{"formula": "PdAu", "sg": "Pmma", "case": "neutral Au vacancy, 32-atom cell", "xc": "PBEsol+DMFT", "highest long-lived on-site d-electron moment in the paramagnetic (PM) phase [μ_B]": 0.066, "max. d-shell μ_inst [μ_B]": 0.644}
{"formula": "MnGa2O4 (manganese gallate)", "sg": "C2/m", "case": "(010) facet, thickness t = 4.5 Å", "xc": "PBEsol+DMFT", "remark": "not the ground state", "highest long-lived on-site d-electron moment in the paramagnetic (PM) phase [μ_B]": 4.838, "max. d-shell μ_inst [μ_B]": 4.854}
{"formula": "Hf2Ir2CoNiAl2", "sg": "P-4m2", "case": "substitutional Ga impurity at the Al site, doped with 12.5% gallium", "xc": "PBEsol+DMFT", "highest long-lived on-site d-electron moment in the paramagnetic (PM) phase [μ_B]": 0.707, "max. d-shell μ_inst [μ_B]": 1.515}
{"formula": "TiNiAg", "sg": "I4mm", "case": "Al substituting for Ni, 1 in 9", "xc": "PBEsol+DMFT", "highest long-lived on-site d-electron moment in the paramagnetic (PM) phase [μ_B]": 0.163, "max. d-shell μ_inst [μ_B]": 1.658}
{"formula": "CaZrMn4Si4", "sg": "P4/mmm", "case": "substitutional Pb impurity at the Si site (site 2 of 2), 1-in-16 replacement", "xc": "PBEsol+DMFT", "highest long-lived on-site d-electron moment in the paramagnetic (PM) phase [μ_B]": 1.998, "max. d-shell μ_inst [μ_B]": 2.630}
{"formula": "RuTlTeO6", "sg": "P312", "case": "(11-20) surface, 5.3 Å film", "xc": "PBEsol+DMFT", "highest long-lived on-site d-electron moment in the paramagnetic (PM) phase [μ_B]": 0.296, "max. d-shell μ_inst [μ_B]": 1.629, "ratio of the quasiparticle effective mass to the band mass": 1.248}
{"formula": "MgNbZn2(110)", "sg": "P4/mmm", "case": "thickness t = 4.1 Å", "xc": "PBEsol+DMFT", "highest long-lived on-site d-electron moment in the paramagnetic (PM) phase [μ_B]": 0.214, "max. d-shell μ_inst [μ_B]": 1.832, "ratio of the quasiparticle effective mass to the band mass": 1.114}
{"formula": "WVO4", "sg": "I4_1md", "xc": "PBEsol+DMFT", "highest long-lived on-site d-electron moment in the paramagnetic (PM) phase [μ_B]": 0.433, "max. d-shell μ_inst [μ_B]": 1.601}
{"formula": "Ta3MoN2", "sg": "P3m1", "xc": "PBEsol+DMFT", "highest long-lived on-site d-electron moment in the paramagnetic (PM) phase [μ_B]": 0.142, "max. d-shell μ_inst [μ_B]": 1.777}
{"formula": "Ru3Co3Ni2Al4(100)", "sg": "P2/m", "case": "thickness t = 12.1 Å", "xc": "PBEsol+DMFT", "highest long-lived on-site d-electron moment in the paramagnetic (PM) phase [μ_B]": 0.688, "max. d-shell μ_inst [μ_B]": 1.512, "ratio of the quasiparticle effective mass to the band mass": 1.713}
{"formula": "PtAg3", "sg": "Pm-3m", "case": "substitutional Fe impurity at the Ag site, doped with 4.17% iron", "xc": "PBEsol+DMFT", "highest long-lived on-site d-electron moment in the paramagnetic (PM) phase [μ_B]": 2.901, "max. d-shell μ_inst [μ_B]": 2.987}
{"formula": "AgNi2AsO6", "sg": "R3", "xc": "PBEsol+DMFT", "highest long-lived on-site d-electron moment in the paramagnetic (PM) phase [μ_B]": 1.838, "max. d-shell μ_inst [μ_B]": 1.895}